First-principles data

At the BLYP level, IrGe2 (Fm-3m) shows an elastic constant C44 of 23.94 GPa, a Poisson's ratio (Hill average) of 0.402, a longitudinal speed of sound in a polycrystal of 3.818 km/s, a transverse speed of sound in a polycrystal of 1.546 km/s and an elastic Debye temperature of 195.2 K.
According to PET-OMat-S (machine-learned potential), PdAuSb4 (P4/mmm) has an elastic constant C44 of 5.99 GPa, a Poisson's ratio (Hill average) of 0.429, a longitudinal speed of sound in a polycrystal of 3.243 km/s, a transverse speed of sound in a polycrystal of 1.141 km/s and an elastic Debye temperature of 131.0 K.
According to Stillinger-Weber (force field), HgZn3Se2Te2 (R3m) has an elastic constant C44 of 23.40 GPa, a Poisson's ratio (Hill average) of 0.332, a longitudinal speed of sound in a polycrystal of 3.982 km/s, a transverse speed of sound in a polycrystal of 1.997 km/s and an elastic Debye temperature of 223.4 K.
According to MACE-MPA-0 (machine-learned potential), VPd7Ge2 (I4/mmm) has an elastic constant C44 of 60.66 GPa, a Poisson's ratio (Hill average) of 0.336, a longitudinal speed of sound in a polycrystal of 4.608 km/s, a transverse speed of sound in a polycrystal of 2.288 km/s and an elastic Debye temperature of 303.4 K.
According to PET-MAD-S 1.6 (machine-learned potential), ZnAl2SnN4 (I-42m) has an elastic constant C44 of 146.6 GPa, a Poisson's ratio (Hill average) of 0.262, a longitudinal speed of sound in a polycrystal of 7.755 km/s, a transverse speed of sound in a polycrystal of 4.403 km/s and an elastic Debye temperature of 639.4 K.
At the r²SCAN level, MnS (P63/mmc) (remark: not the ground state; doubtful) shows an elastic constant C44 of 26.10 GPa, a Poisson's ratio (Hill average) of 0.317, a longitudinal speed of sound in a polycrystal of 5.730 km/s, a transverse speed of sound in a polycrystal of 2.967 km/s and an elastic Debye temperature of 377.2 K. As measured, MnS (NaCl structure, Fm-3m) has a Debye temperature of 420 K (from elastic constants, from measured elastic constants).
According to SevenNet-l3i5 (machine-learned potential), Mo2NbGe2 (P4/mbm) has an elastic constant C44 of 85.30 GPa, a Poisson's ratio (Hill average) of 0.342, a longitudinal speed of sound in a polycrystal of 5.471 km/s, a transverse speed of sound in a polycrystal of 2.683 km/s and an elastic Debye temperature of 353.8 K.
According to PET-OMat-S (machine-learned potential), Ir7Pd2 (P-62m) has an elastic constant C44 of 61.63 GPa, a Poisson's ratio (Hill average) of 0.395, a longitudinal speed of sound in a polycrystal of 4.375 km/s, a transverse speed of sound in a polycrystal of 1.821 km/s and an elastic Debye temperature of 249.9 K.
At the PET-OMat-S (machine-learned potential) level, YPt2Ni (P4/mmm) shows an elastic constant C44 of 79.49 GPa, a Poisson's ratio (Hill average) of 0.312, a longitudinal speed of sound in a polycrystal of 4.199 km/s, a transverse speed of sound in a polycrystal of 2.193 km/s and an elastic Debye temperature of 286.7 K.
At the MACE-MPA-0 (machine-learned potential) level, MnCoPd2Cu8 (I4mm) shows an elastic constant C44 of 88.26 GPa, a Poisson's ratio (Hill average) of 0.327, a longitudinal speed of sound in a polycrystal of 4.750 km/s, a transverse speed of sound in a polycrystal of 2.410 km/s and an elastic Debye temperature of 344.3 K.
At the PET-MAD-S 1.6 (machine-learned potential) level, AgCuHgGeS4 (I-4) shows an elastic constant C44 of 28.02 GPa, a Poisson's ratio (Hill average) of 0.356, a longitudinal speed of sound in a polycrystal of 4.012 km/s, a transverse speed of sound in a polycrystal of 1.897 km/s and an elastic Debye temperature of 228.7 K.
At the SevenNet-0 (machine-learned potential) level, LaPdIn4Ga2 (P4/mmm) shows an elastic constant C44 of 9.38 GPa, a Poisson's ratio (Hill average) of 0.421, a longitudinal speed of sound in a polycrystal of 3.184 km/s, a transverse speed of sound in a polycrystal of 1.178 km/s and an elastic Debye temperature of 138.8 K.
At the MACE-MPA-0 (machine-learned potential) level, Al7AsSb6 (I-4m2) shows an elastic constant C44 of 33.62 GPa, a Poisson's ratio (Hill average) of 0.300, a Vickers hardness (empirical estimate) of 3.862 GPa, a longitudinal speed of sound in a polycrystal of 4.683 km/s, a transverse speed of sound in a polycrystal of 2.503 km/s and an elastic Debye temperature of 271.3 K.
According to Stillinger-Weber (force field), Hg2Zn3SSe4 (R3m) has an elastic constant C44 of 21.64 GPa, a Poisson's ratio (Hill average) of 0.324, a longitudinal speed of sound in a polycrystal of 3.904 km/s, a transverse speed of sound in a polycrystal of 1.993 km/s and an elastic Debye temperature of 229.6 K.
At the HISS+SOC level, Pb2Lu2O5 (P4/mmm) (on the lattice of Ba2Lu2O5) shows an elastic constant C44 of 22.37 GPa.
According to GGA-PBEsol, K2AgAuS2 (P-6m2) (remark: doubtful: the cell is unstable against strain in DFT) has an elastic constant C44 of 15.05 GPa, a Poisson's ratio (Hill average) of 0.342, a longitudinal speed of sound in a polycrystal of 3.398 km/s, a transverse speed of sound in a polycrystal of 1.664 km/s and an elastic Debye temperature of 192.2 K.
According to SevenNet-0+D3(BJ) (machine-learned potential), CdInBiTe (R3m) has an elastic constant C44 of 7.78 GPa, a Poisson's ratio (Hill average) of 0.400, a longitudinal speed of sound in a polycrystal of 2.805 km/s, a transverse speed of sound in a polycrystal of 1.147 km/s and an elastic Debye temperature of 116.3 K.
According to PET-OMat-S (machine-learned potential), KAg2TlSe2 (P-3m1) has an elastic constant C44 of 10.75 GPa, a Poisson's ratio (Hill average) of 0.293, a longitudinal speed of sound in a polycrystal of 2.749 km/s, a transverse speed of sound in a polycrystal of 1.489 km/s and an elastic Debye temperature of 162.9 K.
According to GFN1-xTB (tight binding), Nb8Re (I4/mmm) has an elastic constant C44 of 54.73 GPa, a Poisson's ratio (Hill average) of 0.309, a longitudinal speed of sound in a polycrystal of 4.189 km/s, a transverse speed of sound in a polycrystal of 2.203 km/s and an elastic Debye temperature of 277.8 K.
According to PET-OMat-S (machine-learned potential), LaCo12 (I4/mmm) has an elastic constant C44 of 56.05 GPa, a Poisson's ratio (Hill average) of 0.307, a longitudinal speed of sound in a polycrystal of 5.111 km/s, a transverse speed of sound in a polycrystal of 2.697 km/s and an elastic Debye temperature of 385.9 K.
According to MACE-MPA-0 (machine-learned potential), Na2Nb2Se3O (P3m1) has an elastic constant C44 of 18.01 GPa and a Poisson's ratio (Hill average) of 0.300.
At the PET-OMat-S (machine-learned potential) level, B2Al5As4Bi3 (R3m) shows an elastic constant C44 of 29.13 GPa, a Poisson's ratio (Hill average) of 0.297, a longitudinal speed of sound in a polycrystal of 4.251 km/s, a transverse speed of sound in a polycrystal of 2.283 km/s and an elastic Debye temperature of 261.6 K.
At the MACE-MPA-0 (machine-learned potential) level, ZrTaV2O6 (R3) shows an elastic constant C44 of 66.05 GPa, a Poisson's ratio (Hill average) of 0.369, a longitudinal speed of sound in a polycrystal of 6.119 km/s, a transverse speed of sound in a polycrystal of 2.785 km/s and an elastic Debye temperature of 407.9 K.
At the GGA-PBEsol level, InGeP (P3m1) shows an elastic constant C44 of 31.47 GPa, a Poisson's ratio (Hill average) of 0.266, a Vickers hardness (empirical estimate) of 5.432 GPa, a longitudinal speed of sound in a polycrystal of 4.789 km/s, a transverse speed of sound in a polycrystal of 2.705 km/s and an elastic Debye temperature of 308.0 K.